Computed values

Compound & System & Functional & Remark & HfF$_4$ height at 193.33 fs relative to its initial position [Å] & HfF$_4$ height at 234.68 fs relative to its initial position [Å] \\
\hline
fluorinated m-HfO$_2$ (001) slab, 7.6 bridging F/nm², then 0.9/nm² O each exchanged for 2 F & recoil ejection of HfF4 from the surface, kick along the outward normal to the group HfF4 as a whole with ligands that it shared with its neighbours, which has 3 Hf-O and 3 F-Hf bonds to the surface and whose Hf lies 1.70 Å below the highest atom, 1.06 nm² cell at 0 K, one trajectory after a recoil of 12.74 eV & r2SCAN molecular dynamics & may be off, as the trajectory didn't conserve energy well & 3.51 & 4.01 \\